r2SCAN predicts that Sr2Ni4ZnSb3 (P-4m2) has a quadrupole coupling size (Zn) of 8.81 MHz and a highest NQR line (Zn) of 2.64 MHz.